Simulation summary

| compound | method | remark | energy of adsorption (negative = exothermic) [eV] | ΔEf [W(s), HF(g), H2O(g), H2(g) reference] [eV] |
|---|---|---|---|---|
| WO2F adsorbed on W(110) | r2SCAN+rVV10//rev-vdW-DF2 | the same calculation in rev-vdW-DF2 missed its lab check | -5.67 | -3.65 |